Simulation summary

| formula | symmetry | theory | result |
|---|---|---|---|
| Ca2Pt2In3Ga | Cm | DFT-r2SCAN | electrons per atom (filled shells, Ga 4s) 1.3; band centre from the Fermi level (filled shells, Ga 4s) -6.43 eV; electrons per atom (filled shells, Ga 4p) 2.4; band centre from the Fermi level (filled shells, Ga 4p) -2.98 eV |
| HfRu4Al3 | Pmmm | DFT-r2SCAN | electrons per atom (filled shells, Hf 5d) 2.9; band centre from the Fermi level (filled shells, Hf 5d) -2.96 eV; electrons per atom (filled shells, Ru 4d) 7.5; band centre from the Fermi level (filled shells, Ru 4d) -2.15 eV; electrons per atom (filled shells, Al 3p) 2.0; band centre from the Fermi level (filled shells, Al 3p) -3.47 eV |
| TiRh3Ge2 | P6_3/mmc | DFT-r2SCAN | electrons per atom (filled shells, Ge 4p) 2.8; band centre from the Fermi level (filled shells, Ge 4p) -4.39 eV |
| RbPbSbBr6 | P312 | r2SCAN+rVV10 | electrons per atom (filled shells, Rb 4p) 6.0; band centre from the valence band top (filled shells, Rb 4p) -9.63 eV; electrons per atom (filled shells, Pb 6s) 2.0; band centre from the valence band top (filled shells, Pb 6s) -6.37 eV; electrons per atom (filled shells, Pb 6p) 1.4; electrons per atom (filled shells, Sb 5s) 2.0 |
| K2CaHgCl6 | R3 | r2SCAN+rVV10 | electrons per atom (filled shells, K 3p) 6.0; band centre from the valence band top (filled shells, K 3p) -11.37 eV; electrons per atom (filled shells, Hg 5d) 10; band centre from the valence band top (filled shells, Hg 5d) -4.92 eV; electrons per atom (filled shells, Cl 3p) 5.7; band centre from the valence band top (filled shells, Cl 3p) -1.20 eV |
| La2YRh | Cmcm | DFT-r2SCAN | electrons per atom (filled shells, La 5d) 2.3; band centre from the Fermi level (filled shells, La 5d) -1.46 eV; electrons per atom (filled shells, La 4f) 0.1; band centre from the Fermi level (filled shells, La 4f) -1.56 eV; electrons per atom (filled shells, Y 4d) 1.7; band centre from the Fermi level (filled shells, Y 4d) -1.27 eV |
| La2Pt4GaAs3 | P-4m2 | DFT-r2SCAN | electrons per atom (filled shells, Ga 4s) 1.2; band centre from the Fermi level (filled shells, Ga 4s) -6.77 eV; electrons per atom (filled shells, Ga 4p) 2.1; band centre from the Fermi level (filled shells, Ga 4p) -3.48 eV; electrons per atom (filled shells, As 4s) 1.6; band centre from the Fermi level (filled shells, As 4s) -11.97 eV |
| TlLuBeF6 | P2_1/m | DFT-r2SCAN | electrons per atom (filled shells, Lu 4f) 14; band centre from the valence band top (filled shells, Lu 4f) -1.18 eV; electrons per atom (filled shells, F 2p) 5.6; band centre from the valence band top (filled shells, F 2p) -2.91 eV |
| Rb2CrF5 | Pnma | r2SCAN+U | electrons per atom (filled shells, Rb 4p) 6.0; band centre from the valence band top (filled shells, Rb 4p) -8.69 eV; electrons per atom (filled shells, Cr 3d) 3.9; band centre from the valence band top (filled shells, Cr 3d) -1.96 eV; electrons per atom (filled shells, F 2p) 5.7; band centre from the valence band top (filled shells, F 2p) -3.28 eV |
| Cs4SnBr6 | R-3c | r2SCAN+rVV10 | electrons per atom (filled shells, Cs 5p) 6.0; band centre from the valence band top (filled shells, Cs 5p) -7.53 eV; electrons per atom (filled shells, Sn 5s) 1.9; band centre from the valence band top (filled shells, Sn 5s) -4.82 eV; electrons per atom (filled shells, Sn 5p) 1.5; electrons per atom (filled shells, Br 4p) 5.6 |
| AgAlMo2O8 | C2/c | DFT-r2SCAN | electrons per atom (filled shells, Ag 4d) 9.9; band centre from the valence band top (filled shells, Ag 4d) -0.96 eV; electrons per atom (filled shells, Al 3p) 0.6; band centre from the valence band top (filled shells, Al 3p) -5.30 eV; electrons per atom (filled shells, Mo 4d) 3.4; band centre from the valence band top (filled shells, Mo 4d) -4.74 eV |
| filled β-Mn-type Mo3Rh2N | - | DFT-r2SCAN | electrons per atom (filled shells, Mo 4d) 4.9; band centre from the Fermi level (filled shells, Mo 4d) -2.95 eV; electrons per atom (filled shells, Rh 4d) 8.1; band centre from the Fermi level (filled shells, Rh 4d) -3.15 eV; electrons per atom (filled shells, N 2p) 4.0; band centre from the Fermi level (filled shells, N 2p) -6.16 eV |
| Zr6RuGe2 | P-62m | DFT-r2SCAN | electrons per atom (filled shells, Ge 4p) 3.1; band centre from the Fermi level (filled shells, Ge 4p) -2.65 eV |
| Ba4Sr3In | P4/mmm | DFT-r2SCAN | electrons per atom (filled shells, Ba 5p) 6.0; band centre from the Fermi level (filled shells, Ba 5p) -14.61 eV; electrons per atom (filled shells, In 5s) 1.7; band centre from the Fermi level (filled shells, In 5s) -5.00 eV; electrons per atom (filled shells, In 5p) 2.9; band centre from the Fermi level (filled shells, In 5p) -1.00 eV |
| AcPd2Al3 | P6/mmm | DFT-r2SCAN | electrons per atom (filled shells, Al 3p) 2.2; band centre from the Fermi level (filled shells, Al 3p) -3.08 eV |
| full-Heusler Fe2NbAl | - | DFT-r2SCAN | electrons per atom (filled shells, Fe 3d) 7.0; band centre from the valence band top (filled shells, Fe 3d) -1.62 eV; electrons per atom (filled shells, Nb 4d) 4.3; band centre from the valence band top (filled shells, Nb 4d) -2.95 eV; electrons per atom (filled shells, Al 3p) 2.4; band centre from the valence band top (filled shells, Al 3p) -3.27 eV |
| BaY2Zn3 | P4/mmm | DFT-r2SCAN | electrons per atom (filled shells, Ba 5p) 6.0; band centre from the Fermi level (filled shells, Ba 5p) -14.14 eV; electrons per atom (filled shells, Y 4d) 2.6; band centre from the Fermi level (filled shells, Y 4d) -1.64 eV; electrons per atom (filled shells, Zn 3d) 10; band centre from the Fermi level (filled shells, Zn 3d) -7.19 eV |
| Sc5CoRh4 | P4/mmm | DFT-r2SCAN | electrons per atom (filled shells, Sc 3d) 1.8; band centre from the Fermi level (filled shells, Sc 3d) -2.49 eV; electrons per atom (filled shells, Co 3d) 7.9; band centre from the Fermi level (filled shells, Co 3d) -1.93 eV; electrons per atom (filled shells, Rh 4d) 8.4; band centre from the Fermi level (filled shells, Rh 4d) -2.90 eV |
| Li2TlNbS4 | I-42m | DFT-r2SCAN | electrons per atom (filled shells, Tl 6s) 1.9; band centre from the valence band top (filled shells, Tl 6s) -3.77 eV; electrons per atom (filled shells, Tl 6p) 0.9; electrons per atom (filled shells, Nb 4d) 3.8; electrons per atom (filled shells, S 3p) 4.7; band centre from the valence band top (filled shells, S 3p) -2.07 eV |
| LaRh3Pd2 | P6/mmm | DFT-r2SCAN | electrons per atom (filled shells, La 5d) 2.0; band centre from the Fermi level (filled shells, La 5d) -2.54 eV; electrons per atom (filled shells, La 4f) 0.2; band centre from the Fermi level (filled shells, La 4f) -1.94 eV; electrons per atom (filled shells, Rh 4d) 8.2; band centre from the Fermi level (filled shells, Rh 4d) -2.26 eV |
| Ag5ZnGa2 | Pbam | DFT-r2SCAN | electrons per atom (filled shells, Ag 4d) 9.8; band centre from the Fermi level (filled shells, Ag 4d) -5.24 eV; electrons per atom (filled shells, Zn 3d) 10; band centre from the Fermi level (filled shells, Zn 3d) -7.80 eV; electrons per atom (filled shells, Ga 4s) 1.5; band centre from the Fermi level (filled shells, Ga 4s) -6.44 eV |
| Ba7Pd(BO3)6 | R-3 | DFT-r2SCAN | electrons per atom (filled shells, Ba 5p) 5.9; band centre from the valence band top (filled shells, Ba 5p) -10.38 eV; electrons per atom (filled shells, Pd 4d) 8.0; band centre from the valence band top (filled shells, Pd 4d) -3.30 eV; electrons per atom (filled shells, B 2p) 1.1; band centre from the valence band top (filled shells, B 2p) -3.82 eV |
| Ti2NbPd | P4/mmm | DFT-r2SCAN | electrons per atom (filled shells, Ti 3d) 2.8; band centre from the Fermi level (filled shells, Ti 3d) -1.55 eV; electrons per atom (filled shells, Nb 4d) 4.5; band centre from the Fermi level (filled shells, Nb 4d) -1.60 eV; electrons per atom (filled shells, Pd 4d) 9.2; band centre from the Fermi level (filled shells, Pd 4d) -3.91 eV |
| BaPd5As2 | Immm | DFT-r2SCAN | electrons per atom (filled shells, As 4p) 3.7; band centre from the Fermi level (filled shells, As 4p) -4.26 eV |
| Na3PaU2Te6 | C2/m | r2SCAN+rVV10 | electrons per atom (filled shells, Pa 6d) 2.5; electrons per atom (filled shells, Pa 5f) 1.9; band centre from the Fermi level (filled shells, Pa 5f) -0.90 eV; electrons per atom (filled shells, U 6d) 2.3; electrons per atom (filled shells, U 5f) 3.1; band centre from the Fermi level (filled shells, U 5f) -0.95 eV |
| Ba2Pt3IrO12 | C2/m | DFT-r2SCAN | electrons per atom (filled shells, Ba 5p) 5.9; band centre from the Fermi level (filled shells, Ba 5p) -12.07 eV; electrons per atom (filled shells, Pt 5d) 7.4; band centre from the Fermi level (filled shells, Pt 5d) -4.37 eV; electrons per atom (filled shells, Ir 5d) 6.2; band centre from the Fermi level (filled shells, Ir 5d) -4.68 eV |
| CeAg2TeO6 | R-3 | DFT-r2SCAN | electrons per atom (filled shells, Ag 4d) 9.9; band centre from the valence band top (filled shells, Ag 4d) -1.43 eV; electrons per atom (filled shells, Ce 5d) 1.5; band centre from the valence band top (filled shells, Ce 5d) -3.78 eV; electrons per atom (filled shells, Ce 4f) 0.9; band centre from the valence band top (filled shells, Ce 4f) -1.87 eV |
| Li2BeSiS4 | I-4 | DFT-r2SCAN | electrons per atom (filled shells, Si 3p) 2.2; electrons per atom (filled shells, S 3p) 4.8; band centre from the valence band top (filled shells, S 3p) -1.89 eV |
| Y3CuGa3Si2 | P-62m | DFT-r2SCAN | electrons per atom (filled shells, Ga 4p) 2.2; band centre from the Fermi level (filled shells, Ga 4p) -3.50 eV; electrons per atom (filled shells, Si 3p) 2.9; band centre from the Fermi level (filled shells, Si 3p) -2.96 eV |
| Li4RhO4 | P-1 | DFT-r2SCAN | electrons per atom (filled shells, Rh 4d) 7.0; band centre from the valence band top (filled shells, Rh 4d) -3.37 eV; electrons per atom (filled shells, O 2p) 5.2; band centre from the valence band top (filled shells, O 2p) -3.26 eV |
| Sc4NiPd2Zn | R-3m | DFT-r2SCAN | electrons per atom (filled shells, Sc 3d) 1.9; band centre from the Fermi level (filled shells, Sc 3d) -2.12 eV; electrons per atom (filled shells, Ni 3d) 8.9; band centre from the Fermi level (filled shells, Ni 3d) -1.96 eV; electrons per atom (filled shells, Pd 4d) 9.3; band centre from the Fermi level (filled shells, Pd 4d) -3.77 eV |
| CuCoF4 | Cmmm | r2SCAN+U | electrons per atom (filled shells, Cu 3d) 9.1; band centre from the valence band top (filled shells, Cu 3d) -2.40 eV; electrons per atom (filled shells, Co 3d) 7.1; band centre from the valence band top (filled shells, Co 3d) -2.94 eV; electrons per atom (filled shells, F 2p) 5.7; band centre from the valence band top (filled shells, F 2p) -4.88 eV |